We ran r²SCAN on Co2ReTaB2 (space group Pmn21) (non-spin-polarized) and found that its heat of formation is -0.47 eV/atom.
When CsCuCl2 (space group Pa-3) is calculated with r2SCAN+rVV10, the heat of formation is -1.42 eV/atom.